Calculated properties

| formula | symmetry | system | method | theoretical band-gap energy [eV] | expt. |
|---|---|---|---|---|---|
| lautite (AsCuS) | - | - | DFT-PBEsol | 0.00 | - |
| Br3ClH3I2Li3 | #8 | under biaxial strain of +1% in the (001) plane | hybrid DFT (HSE06) | 5.16 | - |
| rutile tin dioxide | #136 | - | hybrid DFT (HSE06) | 2.79 | band gap = 3.7 eV (rutile, 0 K) |
| CuIn3La | #42 | - | BEEF-vdW | 0.00 | - |